Computed values

With PBEsol, we obtain for gold incorporated on the palladium sublattice in PdSr2 (#139) (1-in-9 replacement) a ΔE_sub of -0.36 eV.